DFT results

SiGe2N4 [P21/m] | PBEsol+D3 (remark: doubtful: it includes the strain energy of another functional's geometry) | energy of mixing from Si3N4 and Ge3N4 in the P63/m structure 9.887 meV/atom